{"compound": "ordered AlAs₀.₅Sb₀.₅", "space_group": "P4̄m2", "method": "DFT (LDA)", "electron effective mass m* [m0]": 0.12}
{"compound": "MgZn5O6", "space_group": "Cm", "system": "+1.2% uniaxial strain along [001]", "method": "DFT-PBE", "electron effective mass m* [m0]": 0.18}
{"compound": "InGa3Se4", "space_group": "P3m1", "method": "PBE+D3(BJ)", "electron effective mass m* [m0]": 0.09}
{"compound": "SrCaTiSnO6", "space_group": "P4mm", "method": "DFT-PBE", "remark": "doubtful", "electron effective mass m* [m0]": 0.68}